MoO3Cl2(H2O)²⁻ (aq), distorted octahedron, spin multiplicity 1 by B3LYP-D4/C-PCM with no outer waters -> length of the Mo–Cl bond 2.661 Å, shortest bond length from Mo to oxo 1.735 Å, longest bond length from Mo to oxo 1.742 Å, Mo–OH2 bond length 2.428 Å